DFT results

## Sn substituting for Ga near the a-HfO₂/a-InGa₃Zn₂O₈ interface, layer: amorphous InGa₃Zn₂O₈, distance from interface 2: 0.4 Å, bonded atoms: 4 O
TASK results
remark: one site in one model; not converged with the cell's size; the same calculation in HSE06 missed its lab check
effective correlation energy U (charge 0): -0.53 eV